Calculated properties

[r²SCAN+rVV10] Mn_6 on the (101) surface of α-cristobalite SiO2 bearing 4.9 F atoms per nm² (remark: this method missed its lab check; reactions weren't searched for, so a lower one may exist): energy of a surface-bond-breaking form relative to the ground-state intact form = -0.89 eV